rhombohedral Al3RhMg2 in R-3m, no. 166, at 20 GPa; HSE03; volume per atom 14 Å³/atom
tetragonal AlAg6Co in P4/mmm, no. 123; MACE-MPA-0 (machine-learned potential); volume per atom 17 Å³/atom